Computed values

PBEsol run on hexagonal HfWN2 (hafnium tungsten nitride) [P-6m2] finished: formation enthalpy = -0.9 eV atom⁻¹